DFT results

Calculations on the point defect Vac_{Ti}[0] (site 3 of 3) in rhombohedral LiTi₃O₆ (R3) (40-atom cell, from the pure elements) with mBEEF (remark: doubtful: it includes the strain energy of another functional's geometry) yield a formation energy of 2.57 eV.

With LDA, we obtain for the point defect Al_{Ni}[0] (site 2 of 3) in tetragonal Sr₂Ni₄AlGe₃ (P4̄m2) (30-atom cell, from the pure elements) (remark: doubtful: it includes the strain energy of another functional's geometry) a formation energy of -0.36 eV.

With r2SCAN+rVV10, we obtain for a neutral Ge-on-Mg antisite in MgY2GeO6 (R-3) (40-atom cell, from the pure elements) a formation energy of 6.02 eV.

With LDA, we obtain for the point defect Ta_{Al}[0] (site 1 of 2) in monoclinic Al₂TaNbO₈ (C2) (24-atom cell, from the pure elements) (remark: doubtful: it includes the strain energy of another functional's geometry) a formation energy of 2.15 eV.